DFT results

Au3Sn4 (R-3m); SevenNet-l3i5 (machine-learned potential); formation energy from the elements: -0.12 eV per atom
AgSbS2 (Pnma); rev-vdW-DF2; formation energy from the elements: -0.27 eV per atom [measured: AgSbS2 (phase not stated): formation enthalpy = -103 kJ/mol (298 K, EMF)]
HfMnPtRh (No. 216); PBEsol; formation energy from the elements: -0.61 eV per atom
Cs₂SnBr₄I₂ (No. 139); r²SCAN; formation energy from the elements: -1.45 eV per atom
Sc₂PtCu₂ (No. 139); PBEsol; formation energy from the elements: -0.64 eV per atom
Sc₂Ru₄GaSn (No. 123); vdW-DF2; formation energy from the elements: -0.39 eV per atom
4H-SiC, relaxed from P63mc polymorph 2; optB88-vdW (remark: doubtful: it includes the strain energy of another functional's geometry); formation energy from the elements: -0.30 eV per atom [measured: formation enthalpy = -66.6 kJ/mol (4H)]
Cu₅Hg₂Al (No. 139); MACE-MPA-0 (machine-learned potential); formation energy from the elements: 0.04 eV per atom
MgCoMn2B (P4/mmm); HSE06; formation energy from the elements: 0.03 eV per atom
CClN (No. 59); rVV10; formation energy from the elements: 0.22 eV per atom
Hf3Ru (Pm-3n); HSE06 (remark: doubtful: it includes the strain energy of another functional's geometry); formation energy from the elements: -0.09 eV per atom
Mn₄NO (No. 109); HSE06 (remark: not the ground state; doubtful: it includes the strain energy of another functional's geometry); formation energy from the elements: -0.04 eV per atom
WAlSe₄ (No. 12); LDA; formation energy from the elements: -0.48 eV per atom
OsFeNi₄ (No. 47); r²SCAN (remark: doubtful: it includes the strain energy of another functional's geometry); formation energy from the elements: 0.04 eV per atom
WSnS₄ (No. 59); r²SCAN (remark: doubtful: it includes the strain energy of another functional's geometry); formation energy from the elements: -0.35 eV per atom
Y₂PbC (No. 194); r²SCAN+SOC; formation energy from the elements: -0.72 eV per atom
CdHgTiSe₄ (No. 82); SCAN (remark: doubtful: it includes the strain energy of another functional's geometry); formation energy from the elements: -0.69 eV per atom
W₂HfS₅Te (No. 156); HSE06+D3(BJ) (remark: doubtful: it includes the strain energy of another functional's geometry); formation energy from the elements: -0.97 eV per atom
Zr₂GeSb₃ (No. 115); LDA (remark: doubtful: it includes the strain energy of another functional's geometry); formation energy from the elements: -0.66 eV per atom
LiAg₂SbSe₄ (No. 111); r²SCAN; formation energy from the elements: -0.28 eV per atom
Hf₃Mn₂Pd (No. 123); WC (remark: doubtful: it includes the strain energy of another functional's geometry); formation energy from the elements: -0.38 eV per atom
Au₂Te₂Se (No. 12); r²SCAN (remark: doubtful: the cells may differ in a second way, such as a distortion that only some of them made, so their differences needn't come from the stated change); formation energy from the elements: 0.00 eV per atom
Ni₄S (No. 114); PBEsol; formation energy from the elements: -0.21 eV per atom
Ca2ScRuO6 (C2/m); MACE-MPA-0 (machine-learned potential); formation energy from the elements: -2.61 eV per atom